At the r2SCAN level, an isolated Mn solute atom in omega-phase Zr (remark: it replaces Zr) shows an enthalpy of dissolution of the solute from its elemental form of 0.43 eV, an enthalpy of dissolution per solute atom at saturation of 0.69 eV, a solute relaxation volume of -5.9 Å³ per solute atom and a magnetic moment m of the solute of 4.0 μB.

At the r2SCAN level, a hole trapped by its own lattice distortion in K2Zn(H2P2O7)2·2H2O [P-1, #2] shows a stabilisation energy of the self-trapped state of 1.34 eV, an energy level above the valence band maximum of 3.12 eV and a distortion energy E_dist of 1.78 eV.

At the r²SCAN with HSE06 band edges level, O vacancy in Zn3(AsO4)2 [P21/c] (site 4e at 0.28 0.64 0.47, in the growth that favours it most) (remark: further charges may be stable) shows a formation energy with the Fermi level at midgap of 0.92 eV.

According to r2SCAN, the (100) surface of Ti2Cu3 [P4/nmm] (ending in Ti2Cu3 over Ti2Cu3) has a surface energy of 2.2 J m-2.

According to r²SCAN+rVV10 with HSE06 band edges, a vacant Ca site in CuYCaTeSe2 [Cmcm, #63] (at the allowed chemical potentials that minimize its formation energy) has a formation energy in the 0 charge state with the Fermi level at the valence band maximum of 1.55 eV, a formation energy in the -1 charge state with the Fermi level at the valence band maximum of 1.59 eV and a formation energy in the -2 charge state with the Fermi level at the valence band maximum of 1.72 eV.

According to r2SCAN, Ag(i) migration in 4H-SiC [P6_3mc, #186] (+1 charge state) has a 2D migration barrier in the (0 0 1) plane of 0.45 eV and an activation barrier for 3D migration (upper bound) of 1.34 eV.

At the r2SCAN level, the (10-11) surface of Ba3MgPtO6 [R-3c] (ending in O over BaMg, from the bulk band edges) shows an E_vac − E_VBM of 3.7 eV.

According to r²SCAN+U, the (01-15) surface of BaNi2V2O8 [R-3] (ending in O over 2 O) has a position of filled surface states above the valence band edge of 0.15 eV, an E_CBM − E_SS (lowest unoccupied surface state) of 0.18 eV and an azimuthally averaged tensile surface stress of 0.3 N/m.